Simulation summary

We ran PET-OMat-S+D3(BJ) (machine-learned potential) on HfSnCl8 in P2 and found that its bulk modulus is 11 GPa.

We ran MACE-MPA-0 (machine-learned potential) on orthorhombic TiNbO₄ in Pmn2₁, #31 and found that its bulk modulus is 195 GPa.

We ran PET-OMat-S (machine-learned potential) on rhombohedral ZrMoN₂ in R3̄m, #166 and found that its bulk modulus is 288 GPa.

When Cr in Im-3m is calculated with LDA, the bulk modulus is 305 GPa. In experiments on Cr (Im-3m), the bulk modulus is 160.2 GPa.

When Fe4Pd2AlBi in R3m is calculated with PET-OMat-S (machine-learned potential), the bulk modulus is 110 GPa.

We ran PET-OMat-S (machine-learned potential) on trigonal AlMoN₂ in P3̄m1, #164 and found that its bulk modulus is 289 GPa.

We ran PET-OMAD-S (machine-learned potential) on tetragonal ScBN₂ in P4/mmm, #123 and found that its bulk modulus is 233 GPa.

We ran SevenNet-l3i5 (machine-learned potential) on HfGeSi2O8 in P2 and found that its bulk modulus is 184 GPa.

When rhombohedral Li₂BiNbO₆ in R3, #146 is calculated with PET-OMat-S (machine-learned potential), the bulk modulus is 104 GPa.

When cubic Sn₃Ge₅ in P4̄3m, #215 is calculated with GGA-PBEsol, the bulk modulus is 56 GPa.

We ran GGA-PBEsol on tetragonal NbTiN₂ in P4/mmm, #123 and found that its bulk modulus is 318 GPa.

When rhombohedral SrTiO₃ in R3m, #160 is calculated with MACE-MPA-0 (machine-learned potential), the bulk modulus is 130 GPa. When SrTiO3 (Pm-3m) is measured, the bulk modulus is 176 GPa.

When orthorhombic WMoCSi in Pmm2, #25 is calculated with PET-OMAD-S (machine-learned potential), the bulk modulus is 249 GPa.

We ran PET-OMAD-S (machine-learned potential) on monoclinic NbSiC₂ in Pm, #6 and found that its bulk modulus is 178 GPa.

We ran r²SCAN on cubic KCaF₃ in Pm3̄m, #221 and found that its bulk modulus is 55 GPa.

We ran GFN1-xTB (tight binding) on trigonal V₅HfCN₅ in P3m1, #156 and found that its bulk modulus is 183 GPa.

We ran MACE-MPA-0 (machine-learned potential) on trigonal SnSi₄C in P3m1, #156 (remark: doubtful: it relaxed to a cell whose proportions differ from the given one's by over 8%) and found that its bulk modulus is 62 GPa.

When orthorhombic SnSiO₄ in Cmmm, #65 is calculated with PW91+U, the bulk modulus is 225 GPa.

We ran PET-OMat-S (machine-learned potential) on tetragonal SnGeSi₁₄ in P4̄2m, #111 and found that its bulk modulus is 81 GPa.

When trigonal InGa₂Al₃Sb₆ in P31m, #157 is calculated with PET-MAD-S 1.6 (machine-learned potential), the bulk modulus is 49 GPa.

When monoclinic InGa₃AlN₅ in Cm, #8 is calculated with SevenNet-l3i5+D3(BJ) (machine-learned potential), the bulk modulus is 166 GPa.

We ran MACE-MPA-0+D3(BJ) (machine-learned potential) on monoclinic HfZr₃O₈ in Cm, #8 and found that its bulk modulus is 157 GPa.

When HfN in Fm-3m (on the lattice of TiN) is calculated with PET-OMat-S (machine-learned potential), the bulk modulus is 609 GPa. When unstrained HfN (rock salt, Fm-3m) is measured, the bulk modulus is 306 GPa (from single-crystal elastic constants).

We ran LDA+U on body-centered tetragonal ZnO and found that its bulk modulus is 154 GPa. Experiment gives ZnO (P63mc) a bulk modulus of 144 GPa.